Simulation summary

## wurtzite GaN [P63mc], Fe on Ga's site next to interstitial Be, charge +1, spin 2, about Cs symmetry, nucleus: Ga with 4 N at 1.92 to 1.96 Å, 3.15 Å from the atom with the most spin, mean of 2 alike
PBEsol on HSE06 geometries results
remark: the isotropic part lacks core polarization
A_iso(⁶⁹Ga): 14.6 MHz
dipolar hyperfine coupling T(⁶⁹Ga) (A∥ = A_iso + 2T): 1.52 MHz

## GaAs, iridium-for-gallium substitution (Ir(Ga)), charge 0, spin 1, about Cs symmetry, nucleus: Ga with 4 As at 2.45 to 2.49 Å, 3.99 Å from the atom with the most spin, mean of 2 alike
HSE06 results
remark: the ground state is unsure; the isotropic part lacks core polarization
A_iso(⁶⁹Ga): 36.6 MHz
dipolar hyperfine coupling T(⁶⁹Ga) (A∥ = A_iso + 2T): 2.07 MHz

## monoclinic Ga₂O₃, aluminum-for-gallium substitution complexed with a lithium-for-gallium substitution (Al(Ga)–Li(Ga)), charge 0, spin 1, on the Ga site with 4 O at a mean 1.84 Å and the Ga site with 6 O at a mean 2.00 Å, about C1 symmetry, nucleus: Ga with 4 O at 1.81 to 1.89 Å, 1.89 Å from the atom with the most spin
HSE06 results
remark: the isotropic part lacks core polarization
A_iso(⁶⁹Ga): -40.4 MHz
dipolar hyperfine coupling T(⁶⁹Ga) (A∥ = A_iso + 2T): 0.63 MHz

## GaP, nitrogen-for-phosphorus substitution complexed with an oxygen-for-phosphorus substitution (N(P)–O(P)), charge 0, spin 1/2, about Cs symmetry, nucleus: Ga with 1 N at 2.05 Å and 2 P at 2.43 Å, with the most spin
r²SCAN on HSE06 geometries results
remark: the isotropic part lacks core polarization; in a test radical the isotropic part was over 25% off the all-electron value
A_iso(⁶⁹Ga): 2251 MHz
dipolar hyperfine coupling T(⁶⁹Ga) (A∥ = A_iso + 2T): 77.7 MHz